Calculated properties

[PBE0@PBE] Cd2SnMgO4 (Pmm2), -0.8% biaxial strain in the (001) plane: theoretical energy gap = 2.14 eV
[PBEsol] Pb2CoZnS4 (P4/mmm): lattice parameter along the a axis = 4.433 Å, c-axis length = 9.810 Å, calculated density = 5.746 g cm⁻³, average distance from each atom to its closest neighbor = 2.363 Å, minimum distance from Zn to its nearest neighbors = 2.128 Å, longest Zn–neighbour distance in the first coordination sphere = 2.128 Å
[r2SCAN] LaMn2SbBi (P3m1): density of states within about 0.2 eV of the Fermi energy = 0.476 states/eV per atom, spin polarization ratio near the Fermi energy = -0.42 %, largest local spin magnetic moment μ_spin = 3.958 Bohr magnetons
[r2SCAN] InGa2Al2As5 (Cm), -1% biaxial strain in the (001) plane: volume = 23.5 Å³/atom
[PET-MAD-S 1.6 (machine-learned potential)] HfZrSe4 (P4/nbm): volume = 24.1 Å³/atom
[GFN1-xTB (tight binding)] WS2 (P63/mmc), +2% biaxial strain in the (0001) plane, other dimensions held: energy relative to the unstrained structure = 9.989 meV/atom, direction-averaged in-plane stress σip (positive for tension) = 4.509 GPa
[LDA] CdI2-type HfSe2: lowest zone-center optical phonon frequency (negative if imaginary) = 97.22 cm⁻¹
[PET-OMAD-S (machine-learned potential)] BaTi2SnS6 (P4/mmm): lowest zone-center optical phonon frequency (negative if imaginary) = -131.4 cm⁻¹
[rev-vdW-DF2] MnPS3 (C2/m), +1.5% uniaxial strain along [010]: volume = 20.1 Å³/atom
[LDA] WNi (P4/mmm): formation energy from the elements = 0.04 eV atom⁻¹
[LDA] Sr2TiHfO6 (P4mm): me* = 0.60 m_0
[PBE] Pb2HfZrO6 (R3m), +2.4% biaxial strain in the (11-20) plane, other dimensions held: theoretical minimum direct band gap = 3.111 eV
[optB88-vdW] YNbO4 (P-4m2) (remark: doubtful): me* = 0.62 m_0
[HSE06@PBE] GeSb2SeTe3, free-standing 2D crystal: theoretical minimum direct band gap = 0.770 eV
[PBE] PdCo2NiO4 (P2/m): lattice parameter along the a axis = 4.920 Å, lattice parameter b = 2.844 Å, c-axis length = 6.020 Å, calculated density = 7.108 g cm⁻³, average distance from each atom to its closest neighbor = 1.887 Å, conventional unit cell angle β = 105.7 °
[r2SCAN+rVV10] K2PdCl4 (P4/mmm) (remark: doubtful): reciprocal of the direction-averaged inverse hole effective mass = 2.482 m_0